Calculated properties

Compound, Symmetry, Functional, Result
La2RhIrIn4 intermetallic, "Amm2, #38", DFT-r2SCAN, "occupation n_5d per La atom 2.1; lanthanum 5d band centre (filled states only, Fermi level at zero) -2.81 eV; occupation n_4f per La atom 0.2; lanthanum 4f band centre (filled states only, Fermi level at zero) -1.84 eV; occupation n_4d per Rh atom 8.4; rhodium 4d band centre (filled states only, Fermi level at zero) -2.48 eV"
Sr5Mg intermetallic, "P4/mmm, #123", DFT-r2SCAN, V_zz(Mg) 0.20 ×10²¹ V/m²; (V_xx − V_yy)/V_zz at the Mg site 0.00; Mg quadrupolar coupling constant C_Q (absolute value) 0.948 MHz; highest pure quadrupole resonance frequency of magnesium 0.284 MHz
Y2ZrAl intermetallic, "Imm2, #44", DFT-r2SCAN, mean atomic volume 25.8 Å3/atom
La2MnNi9 intermetallic, "P4/mmm, #123", DFT-r2SCAN, La 5d projected DOS at the Fermi level (states/eV per La atom) 0.32; La 4f projected DOS at the Fermi level (states/eV per La atom) 0.034; Mn 3d projected DOS at the Fermi level (states/eV per Mn atom) 0.30; Ni 3d projected DOS at the Fermi level (states/eV per Ni atom) 0.58